Computed values

Within HSE06, LuCu₅S₄ (P2/c, No. 13) is found to have a volume per atom of 17.0 Å^3/atom.
Sr₄Ru₃O₁₂ (R3̄, No. 148) was studied in r2SCAN, where its enthalpy of formation equals -2.06 eV atom⁻¹.
Within HSE06, KPN₂ (I4̄2d, No. 122) is found to have a calculated smallest direct gap of 5.27 eV.
zinc ferrite (R3m, No. 160) was studied in PBE, where its enthalpy of formation equals -1.26 eV atom⁻¹. Measurements on ZnFe2O4 (franklinite, Fd-3m) find a formation enthalpy of -1171.9 kJ/mol (298 K).
Within r2SCAN+U, CdNiFe4O8 (R3m) is found to have a largest local moment of 3.96 Bohr magnetons, a magnetization of 0.89 T and a FM stabilisation energy against the most favourable competing order of -106 meV per magnetic atom.
gadolinium oxytelluride (P3̄m1, No. 164) was studied in r2SCAN, where its density equals 7.97 g/cc, its signed distance to the hull of all other phases (positive above) equals 91 meV/atom and its atomisation energy per atom equals 6.30 eV atom⁻¹.
Within r2SCAN, ZrTi₃Be₂B₂ (Pmm2, No. 25) is found to have a density of 4.56 g/cc, a signed distance to the hull of all other phases (positive above) of 118 meV/atom, an atomisation energy per atom of 5.39 eV atom⁻¹ and an electronic DOS g(EF) of 0.38 per eV per atom.
SrU₂O₆ (P3₁12, No. 151) was studied in r2SCAN (remark: the magnetic order is undecided), where its largest local moment equals 0.92 Bohr magnetons, its magnetization equals 0.19 T and its FM stabilisation energy against the most favourable competing order equals 1 meV per magnetic atom.